Crystal	Space group	System	Functional	Remark	Result
monoclinic hafnium(IV) oxide	-	P at the O position, on O bonded to 3 Hf at 2.08 Å on average, magnetization 1 μB per cell at charge +2 and 0 μB per cell at charge +1, not the lowest-energy form at charge +1	r²SCAN	it has rearranged away from the named sites; one charge is never the lowest (negative U); the host also self-traps holes; such barriers missed their lab check, and real ones can be far lower	classical barrier for hole capture at charge state +1 (configuration-coordinate diagram) 0.32 eV; Marcus hole-capture barrier, q = +1 0.28 eV
zinc blende Si0.5Ge0.5	F-43m, No. 216	Si vacancy complexed with C at the Si position, ordered alloy, total magnetic moment 0 μB for q = 0 and 1 μB for q = -1	r²SCAN	the same atoms are lower as another defect; the spin is unsure; the carrier changes its orbital on the way; from an extrapolated curve; such barriers missed their lab check, and real ones can be far lower	classical barrier for electron capture at charge state 0 (configuration-coordinate diagram) 1.04 eV